Simulation summary

Compound	Case	Functional	Remark	Result
O₂/SrO-terminated tetragonal SrTiO₃(001) (clean)	associative (non-dissociative) adsorption at 0.83 nm⁻²	r²SCAN+rVV10	the real surface's reconstruction is left out	slab deformation energy 0.02 eV; energy cost of distorting the adsorbate from its free geometry to its adsorbed geometry 0.01 eV; adsorbate-surface interaction energy relative to the deformed fragments -0.25 eV; Ec^nl contribution to E_ads -0.10 eV; ΔZPE_ads 0.01 eV; highest normal-mode wavenumber of the adsorbate in the harmonic approximation 1447 cm-1
EtSH adsorbed on bare rutile GeO2(110)	associative (non-dissociative) adsorption at 0.93 nm⁻²	r²SCAN+rVV10	-	slab deformation energy 0.49 eV; energy cost of distorting the adsorbate from its free geometry to its adsorbed geometry 0.14 eV; adsorbate-surface interaction energy relative to the deformed fragments -2.24 eV; Ec^nl contribution to E_ads -0.41 eV
EtOH adsorbed on GaAs(110), with one OH on each top Ga and one H on each top As	coverage 0.74 per nm², intact	r²SCAN+rVV10	the surface is metastable, as it has a lower form	slab deformation energy 0.07 eV; energy cost of distorting the adsorbate from its free geometry to its adsorbed geometry 0.02 eV; adsorbate-surface interaction energy relative to the deformed fragments -0.93 eV; Ec^nl contribution to E_ads -0.19 eV
EtOH adsorbed on AlN(10-10), with one F on each top Al and one H on each top N	associative (non-dissociative) adsorption at 1.08 nm⁻²	r²SCAN+rVV10	-	slab deformation energy 0.09 eV; energy cost of distorting the adsorbate from its free geometry to its adsorbed geometry 0.02 eV; adsorbate-surface interaction energy relative to the deformed fragments -0.97 eV; Ec^nl contribution to E_ads -0.22 eV